Calculated properties

| Formula | Symmetry | Functional | Remark | Formation energy [eV/atom] | experimental value |
|---|---|---|---|---|---|
| TeCl | C2/m | HSE06+D3(BJ) | - | -0.42 | - |
| Rb6Au4BrCl | I4/mmm | HSE06 | - | -0.78 | - |
| Ca2BN2H | R-3m | PET-MAD-S 1.6 (machine-learned potential) | - | -1.14 | - |
| CsZnCdBO3Cl2 | R3 | MACE-MPA-0+D3(BJ) (machine-learned potential) | - | -1.92 | - |
| Ca2N2Se | C2/c | r2SCAN | - | -1.21 | - |
| Sr2Cu2In | Immm | r2SCAN | - | -0.22 | - |
| CoSi2Al6 | P-62m | LDA | - | -0.21 | - |
| NaLiO2 | P63/mmc | PBEsol | - | -1.30 | - |
| CdSnPAs | R3m | HSE06 | - | -0.14 | - |
| MnSnTaS6 | P3m1 | r2SCAN+rVV10 | - | -0.88 | - |
| Pb3Hg3S4Se2 | P3m1 | LDA | doubtful: it includes the strain energy of another functional's geometry | -0.24 | - |
| Mn3Si | Pm-3n | WC | doubtful: it includes the strain energy of another functional's geometry | -0.30 | Mn3Si (Fm-3m): formation enthalpy -137 kJ/mol (298 K) |
| LiSr2AuO4 | P4/mmm | SevenNet-0 (machine-learned potential) | - | -1.91 | - |
| NiPtCu8 | P2/m | HSE06 | - | -0.04 | - |
| In5AlAs6 | P-4m2 | revTPSS | doubtful: it includes the strain energy of another functional's geometry | -0.21 | - |
| BeCd3SeTe3 | Amm2 | mBEEF | - | -0.53 | - |
| TaWRu | Amm2 | r2SCAN+SOC | - | -0.08 | - |
| CsHgBrCl2 | P21/m | r2SCAN | - | -1.37 | - |
| Sr2Ni3P4 | P-4m2 | OFR2 | doubtful: it includes the strain energy of another functional's geometry | -0.79 | - |
| Ga2SSe2 | Cm | PBEsol | - | -0.59 | - |
| LiScRhAs | F-43m | PET-MAD-S 1.6 (machine-learned potential) | - | -0.91 | - |
| ordered HgS0.8Te0.2 | I-4 | PBEsol | - | -0.18 | - |
| ScZr2AgCu2Al3 | Amm2 | HSE06 | - | -0.41 | - |
| HfNb3Si2C6 | P3m1 | r2SCAN | - | -0.06 | - |
| ordered In0.8Al0.2P | Imm2 | PET-MAD-S 1.6 (machine-learned potential) | - | -0.44 | - |
| K4PtP2S8 | P-1 | HSE06 | - | -0.96 | - |
| Ti4AsSbBi2 | P2/m | TM | doubtful: it includes the strain energy of another functional's geometry | -0.38 | - |
| ordered Hg0.5Zn0.5S | Pmn2_1 | r2SCAN | - | -0.60 | - |
| In2Te5 | C2/m | rVV10 | - | -0.19 | In2Te5 (phase not stated): formation enthalpy -191.7 kJ/mol |
| HfTiMnAu | P4mm | PBEsol | - | -0.38 | - |
| TaAu6Al | P4/mmm | PET-OMat-S (machine-learned potential) | - | -0.02 | - |
| ordered ZnS0.75Te0.25 | I-42m | r2SCAN | - | -0.85 | - |